Simulation summary

AlGaN2 (P3m1) by GLLB-SC -> computed electronic band gap 4.6 eV
TiZrGe2Si2 (C2), (100) surface plane, slab thickness = 8.7 Å by DFT (LDA) -> DOS within ~0.2 eV of E_F 0.459 states/eV per atom
In2SeS (P-3m1) by DFT (LDA) (remark: doubtful: the gap is so narrow that the bands may be inverted) -> hole effective mass (harmonic mean over directions) 0.107 m0
ZnCd3Se4 (P3m1), neutral Cd-on-Se antisite defect (site 4 of 4), 32-atom host supercell by DFT-PBE -> computed largest gap near E_F 0.956 eV, computed energy separation between the highest filled and lowest empty states 0.040 eV
NbTa3O10 (Pm) by DFT (LDA) -> mass density 5.676 g cm⁻³, average distance from each atom to its closest neighbor 1.847 angstrom, unit-cell parameter a 5.622 angstrom, lattice parameter b 3.521 angstrom, unit cell dimension c 11.76 angstrom, conventional unit-cell parameter β 90.03 °
InAs (indium monoarsenide), neutral vacancy on the As sublattice, supercell of 32 atoms, under indium-rich conditions by r2SCAN+D4 -> ΔE_f 2.3 eV
GaInCdSe4 (I-4) by DFT (LDA) -> formation energy -0.6 eV atom⁻¹
MgTiN2 (Pnma), V substituting for Ti, 25% V by DFT (LDA) (remark: doubtful: the moment doesn't fit the electron count, so bands are partly filled on this k-mesh) -> total spin magnetic moment of the cell 0.751 Bohr magnetons, max. atomic spin moment m_s 0.571 Bohr magnetons